Formula & Symmetry & Case & Theory & ¹³C hyperfine A-tensor eigenvalue closest to zero [MHz] & ¹³C hyperfine tensor eigenvalue with the second-largest absolute value [MHz] & ¹³C hyperfine tensor eigenvalue with the largest absolute value [MHz] & Core contribution to A$_{iso}$(¹³C) [MHz] \\
\hline
4H-SiC & - & Ga replacing Si next to a C-on-Si antisite defect (Ga$_{\mathrm{Si}}$–C$_{\mathrm{Si}}$), 4H polytype, charge 0, spin 1/2, on the hexagonal site of Si and the quasi-cubic site of Si, about Cs symmetry, nucleus: C with 4 C at 1.59 to 1.68 Å, part of the defect, 1.59 Å from the atom with the most spin & HSE06 & -15.7 & -18.0 & -18.9 & 1.15 \\
C & Fd-3m & W on C's site, charge -1, spin 1/2, about D2d symmetry, nucleus: C with 4 C at 1.53 to 1.55 Å, 4.38 Å from the atom with the most spin, mean of 4 alike & HSE06 & 3.11 & 3.20 & 3.90 & 0.04 \\